Calculated properties

formula, system, method, remark, segregation energy from substitutional solution in the RuAl bulk (negative when the solute is bound) [eV]
Si substituting for Ru at the Σ5 (210)[001] symmetric tilt grain boundary in CsCl-type RuAl, "substituting for Ru 2.8 Å from the boundary plane, one solute atom per 1.19 nm²", DFT-r2SCAN, not checked against measurements, -0.58